DFT results

| formula | symmetry | system | functional | remark | result |
|---|---|---|---|---|---|
| Ta<sub>5</sub>NbC<sub>3</sub> | P3m1 | - | r²SCAN+SOC | - | D(E) averaged from about 0.4 eV below to about 0.4 eV above E<sub>F</sub> 0.237 states/eV per atom |
| MnFe<sub>2</sub>Co<sub>3</sub>(110) slab | P4/mmm | 8.0 Å film | HSE06 | doubtful | spin polarization near the Fermi level 8.57 % |
| CsPdF6 | R-3m | Cu substituting for Pd, 1 in 8 | MACE-MPA-0 (machine-learned potential) | - | substitutional energy 1.53 eV |
| Ti<sub>8</sub>C<sub>4</sub>NO<sub>3</sub> | R-3m | - | HSE06 | - | formation energy from the elements -1.79 eV per atom |
| CoP2O7 | C2 | neutral O vacancy (site 1 of 4), 30-atom cell | r2SCAN | doubtful | total magnetic moment per cell 13 Bohr magnetons |
| ZrSeTe | - | Bi substituting for Se in a sheet, 1 in 12 | PBEsol | doubtful: the k-points may have missed a band edge, or a crossing of bands | vacuum work function 5.13 eV |
| RbLiCd<sub>3</sub>O<sub>4</sub> | Cm | - | MACE-MPA-0+D3(BJ) (machine-learned potential) | - | incompressibility 66 GPa |
| CdZnGe2O6 | C2/c | - | r2SCAN | - | directionally averaged hole effective mass (harmonic mean) 2.753 m_0 |
| V<sub>2</sub>RhC(11-20) slab | P6<sub>3</sub>/mmc | 4.2 Å film | HSE06 | - | D(E) averaged from about 0.2 eV below to about 0.2 eV above E<sub>F</sub> 0.501 states/eV per atom |
| WMoS<sub>2</sub>Se<sub>2</sub> | - | isolated sheet | PBEsol | doubtful | E<sub>vac</sub> − E<sub>CBM</sub> 3.53 eV |
| B2 MnPd | - | Ag at the Pd position, 1 in 16 | PBEsol | doubtful: the result may have an error that comes from the set-up or the analysis | largest local spin magnetic moment μ<sub>spin</sub> 3.858 Bohr magnetons |
| Pt<sub>2</sub>Ag<sub>3</sub>(001) slab | P4<sub>2</sub>/m | 8.0 Å film | r²SCAN+SOC | - | vacuum work function 4.87 eV |
| In<sub>3</sub>Al<sub>2</sub>N<sub>2</sub>P<sub>3</sub>(100) slab | Imm2 | 7.5 Å film | HSE06 | - | ⟨d<sub>NN</sub>⟩ 2.195 Å; film thickness t from the outermost nuclear positions 7.293 Å; min. internuclear distance 1.839 Å |
| monoclinic diarsenic triselenide | P2<sub>1</sub>/c | Sb at the Se position (site 2 of 3), 1 in 24 | r²SCAN+D3(BJ) | - | lattice parameter a 4.337 Å; lattice constant b 10.04 Å; length of lattice vector c 12.86 Å; average of the 2 shortest interatomic distances from the doping site 2.658 Å; per-atom volume change ΔV/V<sub>0</sub> 0.639 % |
| RaPtBiO6 | P312 | neutral O interstitial, 27-atom cell | r2SCAN | - | largest host-atom relaxation distance 0.142 Å |
| Ti<sub>2</sub>AlC MAX phase | - | F at the C position, 1 in 8 | r2SCAN | - | lattice parameter a 3.049 Å; length of lattice vector c 13.71 Å; average of the 6 shortest interatomic distances from the doping site 2.212 Å; per-atom volume change ΔV/V<sub>0</sub> -0.435 % |